According to PBEsol, Mg₂Zr₂Zn (I4/mmm) has a volume of 20.1 Å3/atom. At the PET-OMat-S (machine-learned potential) level, Cr₃Pd₇ (C2/m) (remark: not the ground state) shows a volume of 14.9 Å3/atom.